Simulation summary

α-cristobalite SiO2(101) with 4.9 single silanols per nm², loss peak (mostly the O-H stretch of OH bonded to Y) in the infrared difference spectrum (after less before, reacting groups only, field normal to the surface, 20 cm-1 line width) of the step Y-O-H* + HfCl4 → Y-O-HfCl3* + HCl (earlier: YCp3 binds at O-H and loses Cp as CpH, then H2O replaces the grafted group's Cp with OH, releasing CpH (twice)), 1.6 nm² cell; r2SCAN+rVV10 (remark: not checked against measurements; one OH had gained or lost an atom beforehand, which the equation doesn't show; noisy force constants; the product may have lower forms); magnitude of the negative IR difference peak per cell, as the intensity of one line of equal height: 72 km/mol